Computed values

NiAl5 [P-3m1, #164] by DFT-r2SCAN → unit cell dimension a 2.795 angstrom, lattice parameter c 13.00 angstrom, crystallographic density Dx 3.654 g/cm^3, average nearest-neighbor distance 2.626 angstrom